First-principles data

O-site N dopant in a-InGaZnO4 (3 K/ps quench), O site, d(In–O) = 2.06, 2.09, 2.10 Å in the defect-free cell by HSE06 (relaxed in HSE06) (remark: a learned potential made the glass; not checked against measurements, and a related check on crystals missed; one site in one model) => ΔE for filling V_O with ½N2 (q = 0 → -1, E_F = E_CBM, negative if favorable) 0.86 eV, ΔE for filling V_O with ½N2 (q = +2 → -1, E_F = E_CBM, negative if favorable) -0.01 eV